## amorphous SiBCN with 8% H (modelled as Si28B24N54C8H10), reaction Si-N + H2O → Si-OH + H-N of one molecule with one Si-N bond, at one 1.86 Å bond picked for a low transition state, with the attacked Si bonded to 3 N and 1 C, and the leaving N to 3 Si at angles of 107° and 119° to the bond, at the transition state
r2SCAN+rVV10 results
remark: the glass is a bond-switching model
Bader charge of the attacked Si: 2.97 e
Bader charge of the leaving N: -2.16 e
Bader charge of the molecule's O: -1.41 e
Bader charge of the transferred H: 0.59 e

## Ca₂Ge₂Ni₃ (#51), r2SCAN structure, axes b < c < a
LAK + Boltzmann transport with a constant mean free path results
remark: the same calculation in r2SCAN missed its lab check; so anisotropic that a polycrystal's value can lie far from the mean
ordinary weak-field Hall coefficient at 295 K (negative if electron-like) (field along a): -4.04 ×10⁻¹⁰ m³/C
ordinary weak-field Hall coefficient at 295 K (negative if electron-like) (field along b): 7.43 ×10⁻¹⁰ m³/C
ordinary weak-field Hall coefficient at 295 K (negative if electron-like) (field along c): 2.09 ×10⁻¹⁰ m³/C
ordinary weak-field Hall coefficient at 295 K (negative if electron-like) (averaged over directions): 1.83 ×10⁻¹⁰ m³/C

## pristine (101̄0)-oriented slab of wurtzite-phase ZnO, surface O atom (bonded to 2 Zn, and to Hf of the adsorbate; 0.2 Å below the adsorbate-free surface's top heavy atom) beside the adsorbed product of the step Hf(NMe2)3* → Hf(NMe2)2* + NMe2* (earlier: Hf(NMe2)4 dissociates at its bond to NMe2), coverage 0.75 per nm²
PBEsol ΔSCF on r2SCAN+rVV10 geometries results
remark: its lab check passed, but had no case like this; the product may have lower forms
core-level O 1s binding energy (from the vacuum level of the adsorbate-free surface, calibrated to one measured line): 535.85 eV
core-level O 1s binding-energy shift (relative to the substrate's own line): 0.24 eV

## gas-phase reaction InH2(hmds) → InH2 + hmds, hmds: bis(trimethylsilyl)amido
r2SCAN-D4//PBE0-D3(BJ) results
remark: not checked against measurements
bond dissociation enthalpy at 298 K: 317.3 kJ/mol

## AlMe3 adsorbed on GaAs(100)-(2×2), ending in As dimers with one H each, coverage 0.78 per nm², intact
HSE06-D3//r2SCAN+rVV10 results
remark: not checked against measurements; counts from the monomer, though the vapour can be largely dimers
adsorption energy (negative if bound): -1.10 eV

## diffusion of the Rh vacancy along the Σ5 (310)[001] symmetric tilt grain boundary in CsCl-type RhAl
RPBE results
remark: not checked against measurements
migration barrier (along [001]): 1.67 eV
migration barrier (along [1-30]): 3.68 eV
migration barrier in the easiest direction minus the bulk's: -1.52 eV
migration barrier in the easiest direction minus the bulk's, plus the segregation energy: -1.77 eV

## GeOsSc (#189), r2SCAN structure
HSE06 + Boltzmann transport with a constant mean free path results
remark: the same calculation in r2SCAN missed its lab check; may not be converged; so anisotropic that a polycrystal's value can lie far from the mean; numerically unsure, as it hardly conducts in one direction
apparent carrier density from the size of the mean Hall coefficient at 295 K: 0.284 ×10²² cm⁻³

## α-AlF3(01-12) at its fivefold site, reaction Al(en)* + 3 F* → Al vacancy + AlF3(en)(g) (en = ethylenediamine) at a top Al atom (originally bonded to 5 F), 1.92 nm² cell
r2SCAN+rVV10 results
remark: not checked against measurements
desorption energy of the etch product: 6.85 eV

## isolated Cu atom on defective free-standing ML 1H-MoS₂ (one V_S, upper S sublayer)
HSE06+rVV10 on r2SCAN+rVV10 geometries results
remark: the same calculation in r2SCAN+rVV10 missed its lab check
binding energy (at its deepest site, against the free atom, positive if bound): 3.10 eV
energy relative to the free atom (at the transition state for passing through): 2.01 eV
energy relative to an adatom on the pristine sheet (at its deepest site): -1.73 eV
energy relative to an adatom on the pristine sheet (at the transition state for passing through): 3.38 eV

## reaction Al(Me-amd)(CH3)2* → Al(Me-amd)(CH3)* + CH3* on Ru(0001), Me-amd: N,N'-dimethylacetamidinate
harmonic transition-state theory on r2SCAN+rVV10//rev-vdW-DF2 results
remark: the same calculation in rev-vdW-DF2 missed its lab check on barriers
log10 of the backward rate constant in s⁻¹ (300 °C, per site at unit coverages): 6.8
log10 of the reaction probability per collision from the gas (300 °C): 0.0

## intermediate minimum on the potential energy surface for the gas-phase ligand exchange SnCl₂ + AlH₃ → SnHCl + AlH₂Cl, singlet, with both the old and the new bonds
ωB97M-V//ωB97X-D3(BJ) results
remark: not checked against measurements
enthalpy at 298 K relative to the separated reactants: -129.4 kJ/mol

## cleavage of the SiF–SiH₃O bond in gas-phase SiF(OSiH₃)
B2GP-PLYP-D3(BJ)//ωB97X-D3(BJ) results
remark: not checked against measurements
bond dissociation energy at 0 K: 5.72 eV

## the reaction WOI* → WI* + O* on W(110)
rev-vdW-DF2 results
remark: this method puts whole depositions too far uphill; a pose with a barely broken bond is lower
reaction energy (each species adsorbed separately): 0.26 eV

## gas-phase reaction WI3 → WI2 + I
CCSD(T)//PBE0-D3(BJ) results
remark: not checked against measurements
reaction enthalpy at 298 K: 293.2 kJ/mol

## a free-standing (10-10) film of 6 cation layers cut from wurtzite (P63mc) AlN, 2×1 cell, with 3 H2O taken up on each face per 31 Å² cell
one-shot HSE06 on r2SCAN+rVV10 orbitals and geometries results
remark: the same calculation in r2SCAN+rVV10 missed its lab check
surface energy (mean of both faces, relative to the crystal and free H2O at 0 K): -1.50 J/m²
energy change from the bare film (per H2O taken up, negative if favorable): -2.477 eV

## LaRu₂Si₂ (#139), r2SCAN structure
LAK results
mean Fermi velocity: 6.07 ×10⁵ m/s